Calculated properties

intermetallic Zr₄AlSn in P6̄m2, no. 187; DFT (PBEsol); density of states within about 0.2 eV of the Fermi energy: 0.809 states/eV per atom
NbMoTe4 in P-6m2, -4.5% uniaxial strain along [11-20], other dimensions held; rVV10; density of states within about 0.2 eV of the Fermi energy: 0.574 states/eV per atom; uniaxial stress σ (positive in tension): -5.028 GPa
intermetallic NbW₃ in P2/m, no. 10; DFT (PBE); density of states within about 0.2 eV of the Fermi energy: 0.379 states/eV per atom; average v_F: 7.598 10⁵ m/s
intermetallic Ti₂GaAl in P4/mmm, no. 123; DFT (LDA); density of states within about 0.2 eV of the Fermi energy: 0.756 states/eV per atom
intermetallic CeZrNi₄ in F4̄3m, no. 216; DFT (PBEsol); density of states within about 0.2 eV of the Fermi energy: 1.490 states/eV per atom
tungsten rhenium oxide (WReO₆) in P4/mmm, no. 123, (001) biaxial strain, ε_∥ = -3.6%, ε_⊥ = 0; DFT (PBEsol); density of states within about 0.2 eV of the Fermi energy: 0.158 states/eV per atom; strain energy per atom: 89.98 meV/atom; average in-plane stress (tensile positive): -31.90 GPa
SnSi₃C₂Ge₂ in P3m1, no. 156; DFT (LDA); density of states within about 0.2 eV of the Fermi energy: 0.129 states/eV per atom
NiAs-type CrTe, sheared by +0.75% between the [112̄0] and [0001] axes; DFT (PBEsol); density of states within about 0.2 eV of the Fermi energy: 0.571 states/eV per atom; average v_F: 3.738 10⁵ m/s; spin polarization around the Fermi energy: 41.07 %; maximum local spin moment: 3.667 μB; vs measured: unstrained CrTe (NiAs type, P63/mmc): ordered moment = 2.45 μB (for Cr)